Computed values

PdInTe4 (C2/c, #15)
functional: r2SCAN+rVV10
ΔEf: -0.30 eV per atom